Calculated properties

monoclinic InGaZnO4 [P2/m], magnesium on the zinc site complexed with interstitial fluorine, Ga and Zn ordered in rows, charge 0, spin 1/2, about C1 symmetry, nucleus: In with 6 O at 2.16 to 2.23 Å, 5.09 Å from the atom with the most spin
functional: r2SCAN on HSE06 geometries
remark: a lower, rearranged state exists; the isotropic part lacks core polarization
Fermi contact hyperfine parameter a of ¹¹⁵In: -7.49 MHz
axial component of the ¹¹⁵In hyperfine tensor, (A∥ − a_iso)/2: -0.17 MHz

hydroxylated monoclinic HfO2(-111), with 2.3 terminal OH and 2.3 bridging OH per nm², gain peak (mostly the O-H stretch of OH bonded to two Hf) in the infrared difference spectrum (after less before, reacting groups only, field normal to the surface, 20 cm-1 line width) of the step O-H* + HfCl4 → O-HfCl3* + HCl, 1.3 nm² cell
functional: r2SCAN+rVV10
remark: not checked against measurements; the product may have lower forms
integrated absorption intensity A gained per cell, as for one IR line of equal height: 1.7 km/mol

gas-phase dissociative ionization e⁻ + GeCl2(OtBu) → GeCl2 + OtBu⁺ (rearranged) + 2 e⁻
functional: B2GP-PLYP-D3(BJ)//ωB97X-D3(BJ)
remark: not checked against measurements
thermodynamic threshold energy at 0 K: 7.70 eV

amorphous MoO3 with 4.1 × 10¹⁴ OH/cm² (model of Mo native oxide), reaction O-H* + SiMe3(NMe2) → O-SiMe3* + HNMe2 (SiMe3(NMe2) = (dimethylamino)trimethylsilane), 1.46 nm² periodic slab, gas held at 10 Pa
functional: transition-state theory on HSE06-D3(BJ)//r2SCAN+rVV10
remark: r2SCAN+rVV10 missed its lab check on sticking probabilities; a lower, reacted state exists; an electron probably moves on adsorption; from a constrained structure, not a true saddle; one patch of a glass that a learned potential made; the adsorbed molecule is an ion; with estimated vibrations
lg(r_net / s⁻¹) per site, competing pathways excluded, T = 150 °C: 0.0
lg(r_net / s⁻¹) per site, competing pathways excluded, T = 250 °C: -0.6
lg(r_net / s⁻¹) per site, competing pathways excluded, T = 350 °C: -0.9
lg(r_net / s⁻¹) per site, competing pathways excluded, T = 450 °C: -1.2

CuAl2 [I4/mcm], free-standing 0.99 nm thick (110) film, 9 atomic layers, both faces Al-terminated and cut 1.35 Å above the next Al layer, with 4.9 H atoms/nm² adsorbed in an ordered layer on the top face, 300 K, current along [001]
functional: r2SCAN meta-GGA
remark: not checked against measurements
ballistic conductance per unit width for a Fermi level shift of -0.2 eV: 7.87 G₀/nm
ballistic conductance per unit width for a Fermi level shift of -0.1 eV: 8.59 G₀/nm
ballistic conductance per unit width for a Fermi level shift of +0.1 eV: 7.16 G₀/nm
ballistic conductance per unit width for a Fermi level shift of +0.2 eV: 6.08 G₀/nm

P4mm-phase PbTiO3 in bulk form, at -3% biaxial strain in its (001) plane
functional: PBEsol on r2SCAN+rVV10 geometries
remark: not checked against measurements
calculated band-gap energy: 1.75 eV

gas-phase reaction SbH2(OiPr) → SbH3 + Me2CO
functional: r2SCAN-D4//PBE0-D3(BJ)
remark: not checked against measurements
ΔH‡_298K for a single step: 199.8 kJ/mol

amorphous phase of In-Ga-Zn-O with 1:2:1 cation stoichiometry, Zn atom (neighbours O at 1.88, 1.92 and 2.00 Å; nearest metal Ga at 3.10 Å; 2.35 Å from the defect) at an O vacancy (charge +1; the missing O was bonded to 1 In, 1 Ga and 1 Zn; nearest metals Ga at 1.9 Å, Zn at 2.3 Å, In at 2.5 Å, Ga at 3.2 Å and Zn at 3.2 Å)
functional: LAK on r2SCAN geometries
remark: not checked against measurements; a learned potential made the glass; the isotropic part lacks core polarization; this form is never the stable one in HSE06
isotropic part of the ⁶⁷Zn hyperfine interaction: 6.6 MHz
zinc-67 principal hyperfine parameter A of smallest magnitude: 4.5 MHz
intermediate-magnitude principal value of the ⁶⁷Zn hyperfine tensor: 6.1 MHz
⁶⁷Zn hyperfine tensor eigenvalue of greatest magnitude: 9.1 MHz

gaseous fluorotrimethylsilane (SiMe3F), Si atom (bonded to F and 3 C), isolated molecule
functional: HSE06 ΔSCF on r2SCAN+rVV10 geometries
Si 2p3/2 ionization potential (IP, relative to vacuum, aligned to one experimental line): 107.09 eV
Si 2p3/2 binding energy shift relative to Si bonded to 4 H in gas-phase SiH4: -0.01 eV

amorphous Al2O3 with 7.2 OH per nm², reaction O-H* + HfCl4 → O-HfCl3* + HCl, 1.11 nm² cell
functional: r2SCAN+rVV10
remark: this method missed its lab check on barriers; one patch of a glass that a learned potential made; other bonds change too; the saddle may be that of another motion; the slab has a lower form
apparent activation energy relative to the separated reactants: -1.69 eV

SiH3OC(CH3)(CHC(CH3)(O)) adsorbed on Ru/Si-terminated CsCl-type RuSi(110)
functional: rev-vdW-DF2
remark: this method missed its lab check; a lower, chelated state may have been missed
adsorption energy E_ads (negative = bound): -2.21 eV
formation energy w.r.t. CH4(g) + H2O(g) + SiH4(g) + H2(g): 2.93 eV

protolytic elimination of HCl from TaCl5 + HCOOH to form Ta(HCOO)Cl4 in the gas phase
functional: transition-state theory with Eckart tunneling on CCSD(T)//ωB97X-D3(BJ)
remark: the same calculation in ωB97M-V missed its lab check on rates; its basis overbinds saddles with such heavy atoms, so the barrier is probably too low
log10 of the high-pressure-limit rate constant (cm³ molecule⁻¹ s⁻¹) at 100 °C: -12.8
log10 of the high-pressure-limit rate constant (cm³ molecule⁻¹ s⁻¹) at 200 °C: -12.9
log10 of the high-pressure-limit rate constant (cm³ molecule⁻¹ s⁻¹) at 300 °C: -12.9
log10 of the high-pressure-limit rate constant (cm³ molecule⁻¹ s⁻¹) at 400 °C: -12.9